DFT results

1. BiAl₂Se₄ [P4/nnc], (100)-oriented surface: r2SCAN+rVV10 specific surface energy 0.4 J/m2
2. Ga₂OF₄ [P1̄], (11̄0)-oriented surface: r2SCAN+rVV10 specific surface energy 0.9 J/m2